First-principles data

crystal  symmetry  theory  remark  result
perovskite MnVO₃  Pnma, #62  r2SCAN+U  -  max. atomic moment 4.14 Bohr magnetons; spontaneous magnetization 0.00 T; energy by which FM order is favored over the best competing order -10 meV per magnetic atom
K₃V₃O₈  P3̄m1, #164  r2SCAN+U  -  max. atomic moment 1.48 Bohr magnetons; spontaneous magnetization 0.00 T; energy by which FM order is favored over the best competing order -4 meV per magnetic atom
Ba₃InO  Pm3̄m, #221  r2SCAN  -  max. atomic moment 0.31 Bohr magnetons; spontaneous magnetization 0.06 T; absolute spin polarisation at the Fermi level 42 %; energy by which FM order is favored over the best competing order 7 meV per magnetic atom
Ba₅Co₄MnO₁₄  P2₁, #4  r2SCAN+U  the magnetic order is undecided  max. atomic moment 2.89 Bohr magnetons; spontaneous magnetization 0.25 T; energy by which FM order is favored over the best competing order -11 meV per magnetic atom